First-principles data

[rev-vdW-DF2//r2SCAN+rVV10] bare W(110) slab, reaction HfCp2Me2 → Hf(C5H5)2Me* + Me* (HfCp2Me2 = bis(cyclopentadienyl)dimethylhafnium) at a full inhibitor layer of butanal (bound by butanal → C4H7O* + ½ H2; 4.0 per nm²), less one molecule per cell,, simulation cell cross-section 1.48 nm² (remark: not checked against measurements; a higher saddle may lie on the way; from a constrained structure, not a true saddle; other bonds change too; the inhibitors move aside, over an unknown barrier; the top may be a constrained point on the way into the layer): transition-state energy (relative to the separated reactants) = -0.31 eV, shift of the transition-state energy by the inhibitor (inhibited less uninhibited surface, each at its best site) = 1.57 eV
[HSE06] monoclinic Ga₂O₃, silicon-oxygen pair (Si_Ga–Oᵢ), charge 0, spin 1/2, on the Ga site with 4 O at a mean 1.84 Å, about C1 symmetry, nucleus: Ga with 6 O at 1.93 to 2.10 Å, 2.49 Å from the atom with the most spin (remark: this charge is never the stable one; the isotropic part lacks core polarization): principal ⁶⁹Ga hyperfine value (smallest in size) = -35.1 MHz, principal ⁶⁹Ga hyperfine value (middle in size) = -36.0 MHz, principal ⁶⁹Ga hyperfine value (largest in size) = -39.9 MHz